First-principles data

## SnNbS2 in P63/mmc, (0001) surface
r²SCAN results
non-dissociative H₂O adsorption energy with the r2SCAN functional: -0.06 eV